{"formula": "Bi₄BaO₆Cl₂", "sg": "I4/mmm, No. 139", "case": "V_Bi× (site 1 of 2), relative to the pure elements, supercell of 26 atoms", "xc": "MACE-MPA-0 (machine-learned potential)", "remark": "doubtful: it includes the strain energy of another functional's geometry", "formation energy [eV]": 3.80}
{"formula": "anti-ThCr2Si2-type BiLa₂O₂", "case": "Ag_Bi, site fraction 1/5", "xc": "r2SCAN", "lattice parameter a [Å]": 4.095, "cell parameter along the c axis [Å]": 13.91, "average bond length at the dopant site (20 nearest neighbors) [Å]": 3.893, "volume change per atom [%]": -1.414}
{"formula": "Fe₅Sb₄", "sg": "Imm2, No. 44", "xc": "PET-OMat-S (machine-learned potential)", "cell volume per atom [Å^3/atom]": 16.6}
{"formula": "ZrTiI4", "case": "neutral I vacancy (site 2 of 4) in a sheet, 36-atom cell", "xc": "PBEsol", "total spin magnetic moment of the cell [μ_B]": 1, "largest atomic spin magnetic moment [μ_B]": 0.312}
{"formula": "Sr3Cd2P4", "sg": "C2/m", "case": "Ge substituting for P (8-fold site), 1 in 16", "xc": "r2SCAN", "remark": "doubtful: the moment doesn't fit the electron count, so bands are partly filled on this k-mesh", "total spin magnetic moment of the cell [μ_B]": 0.555, "largest atomic spin magnetic moment [μ_B]": 0.092}
{"formula": "Ag₂RhSr₄(110) slab", "sg": "C2/m, No. 12", "case": "13.2 Å thick", "xc": "r2SCAN", "work function φ [eV]": 2.58}
{"formula": "CoCrMn₇", "sg": "Fmm2, No. 42", "xc": "MEAM (force field)", "remark": "doubtful: the cell and its end members may not have kept one structure", "ΔE_mix vs. I4/mmm Mn₈Co and I4/mmm Cr₈Co [meV/atom]": -11.82}
{"formula": "4H-tin disulfide", "sg": "P6₃mc, No. 186", "case": "Li_Sn, site fraction 1/8", "xc": "MACE-MPA-0 (machine-learned potential)", "remark": "doubtful: it includes the strain energy of another functional's geometry", "substitution energy [eV]": 2.24}
{"formula": "CoAuIn₂Sb₂", "case": "thin film exposing the (11-20) face, thickness ≈ 9 Å, indices referred to the ordered cell, Ag substituted for the outermost In", "xc": "HSE06", "calculated band gap E_g [eV]": 0.00}
{"formula": "La2Ti13Se12", "sg": "P1", "case": "middle pair", "xc": "PET-OMat-S (machine-learned potential)", "pair binding energy (negative = bound) [eV]": -1.047}
{"formula": "Nb3Ru", "sg": "P4/mmm", "case": "Ti substituting for Nb (next to 8 Nb), 1 in 24", "xc": "HSE06", "D(E) averaged from about 0.4 eV below to about 0.4 eV above E_F [states/eV per atom]": 0.480}
{"formula": "TiZrAs", "case": "thin film exposing the (100) face, thickness ≈ 8 Å", "xc": "HSE06", "D(E) averaged from about 0.2 eV below to about 0.2 eV above E_F [states/eV per atom]": 0.710}
{"formula": "hexagonal cesium vanadium trichloride(11-20) slab", "sg": "P6₃/mmc, No. 194", "case": "14.4 Å thick", "xc": "HSE06", "remark": "not the ground state", "average nearest-neighbour interatomic distance [Å]": 2.692, "slab thickness between the outermost nuclei [Å]": 14.12, "smallest interatomic separation [Å]": 2.456}
{"formula": "BaPdSbO6", "sg": "P312", "case": "(11-20) surface, 10.5 Å film", "xc": "PBEsol", "surface energy γ [J/m^2]": 1.03}
{"formula": "MoTi₃C₃(001) slab", "sg": "Cmcm, No. 63", "case": "4.3 Å thick", "xc": "PET-OMAD-S (machine-learned potential)", "surface energy γ [J/m^2]": 2.08}
{"formula": "Cu₈Ti", "sg": "I4/mmm, No. 139", "case": "Pt_Cu (next to 10 Cu and 2 Ti), site fraction 1/24", "xc": "r2SCAN", "D(E) averaged from about 0.4 eV below to about 0.4 eV above E_F [states/eV per atom]": 0.585}
{"formula": "AlZn₂Y₃Mg₃(10-10) slab", "sg": "P-62m, No. 189", "case": "19.7 Å thick", "xc": "PBEsol", "surface energy γ [J/m^2]": 1.32}
{"formula": "GaAg₂Mg₆", "sg": "P-3m1, No. 164", "case": "V_Mg× (next to 3 Ag, 1 Ga and 10 Mg), relative to the pure elements, supercell of 36 atoms", "xc": "r2SCAN", "remark": "doubtful", "formation energy [eV]": 0.45}
{"formula": "silicon-III", "case": "Mg_Si, site fraction 1/64", "xc": "r2SCAN+rVV10+SOC", "remark": "doubtful: it includes the strain energy of another functional's geometry", "substitution energy [eV]": 1.25}
{"formula": "Al₅Cu(101) slab", "sg": "P4/mmm, No. 123", "case": "8.2 Å thick", "xc": "vdW-DF3-opt2", "remark": "doubtful: it includes the strain energy of another functional's geometry", "surface energy γ [J/m^2]": 1.18}
{"formula": "NiCuPd₈Fe", "sg": "Cm, No. 8", "xc": "PET-OMat-S (machine-learned potential)", "G_Hill [GPa]": 55.31, "aggregate Young's modulus Y (VRH) [GPa]": 146.6, "highest zone-center phonon frequency of the computed cell [1/cm]": 209.1, "ΔE_mix vs. C2/m FePd₈Cu₂ and C2/m FePd₈Ni₂ [meV/atom]": 2.978, "Poisson's ratio (Voigt–Reuss–Hill average)": 0.325, "aggregate compressional wave velocity V_P [km s⁻¹]": 4.446}
{"formula": "disilicon carbide", "sg": "I4₁/amd, No. 141", "case": "N_C, site fraction 1/10", "xc": "r2SCAN", "D(E) averaged from about 0.4 eV below to about 0.4 eV above E_F [states/eV per atom]": 0.150}
{"formula": "Pd₄SrSi₄", "case": "thin film exposing the (100) face, thickness ≈ 8 Å, indices referred to the ordered cell, Pt substituted for the outermost Pd", "xc": "optB86b-vdW", "work function φ [eV]": 4.56}
{"formula": "Cr₂V(001) slab", "sg": "I4/mmm, No. 139", "case": "17.2 Å thick", "xc": "LDA", "remark": "doubtful: it includes the strain energy of another functional's geometry", "surface energy γ [J/m^2]": 4.26}
{"formula": "Ga₄PdSc₅", "sg": "P4/mmm, No. 123", "xc": "PBEsol", "cell volume per atom [Å^3/atom]": 18.0}
{"formula": "CaSrGe", "sg": "P4/nmm, No. 129", "case": "Y_Ca, site fraction 1/8", "xc": "r2SCAN", "remark": "doubtful: the moment doesn't fit the electron count, so bands are partly filled on this k-mesh", "total spin magnetic moment of the cell [μ_B]": 0.796, "largest atomic spin magnetic moment [μ_B]": 0.088}
{"formula": "Sr2Pd4CuSi3", "sg": "P-4m2", "case": "Sb substituting for Si (4-fold site), 1 in 12", "xc": "MS0", "D(E) averaged from about 0.4 eV below to about 0.4 eV above E_F [states/eV per atom]": 0.479}
{"formula": "Cu₄Ba₂GeSb₃", "sg": "C222, No. 21", "case": "As_Sb (4-fold site), site fraction 1/9", "xc": "PBEsol", "substitution energy [eV]": -0.11}
{"formula": "D022 vanadium trialuminide", "case": "Be_Al (site 2 of 2), site fraction 1/27", "xc": "SevenNet-0 (machine-learned potential)", "substitution energy [eV]": 0.61}
{"formula": "TaHf₄Se₁₀", "sg": "C2/m, No. 12", "case": "Hᵢ×, relative to the pure elements, supercell of 30 atoms", "xc": "HSE06+D3(BJ)", "remark": "doubtful: it includes the strain energy of another functional's geometry", "formation energy [eV]": 0.46}
{"formula": "In₃AuTi₄", "sg": "P4/mmm, No. 123", "case": "Zn_In (site 2 of 2), site fraction 1/12", "xc": "HSE06", "D(E) averaged from about 0.4 eV below to about 0.4 eV above E_F [states/eV per atom]": 0.630}
{"formula": "HfNbWC3", "sg": "P3m1", "case": "Sc substituting for Hf, 1 in 4", "xc": "r2SCAN+D3(BJ)-ATM", "remark": "doubtful: the cells may differ in a second way, such as a distortion that only some of them made, so their differences needn't come from the stated change", "substitution energy [eV]": -0.31}